formula; symmetry; system; functional; remark; result; experimental value
rock-salt AgBr; Fm-3m; -; PBE+D3; -; "Poisson's ratio (Voigt–Reuss–Hill average) 0.400; longitudinal sound speed in the polycrystalline material 2.945 km/s; speed of sound (shear waves, polycrystal) 1.205 km/s; Debye temperature from elastic constants 140.6 K"; Poisson's ratio = 0.399 (rock salt, single crystal, 300 K, Hill average of measured single-crystal constants, ultrasonic pulse), longitudinal speed of sound = 2.9 km/s, Debye temperature = 150 K
MgAg; Pm-3m; on the lattice of YAg; DFT-r2SCAN; doubtful; "Poisson's ratio (Voigt–Reuss–Hill average) 0.134; speed of sound (shear waves, polycrystal) 1.594 km/s"; -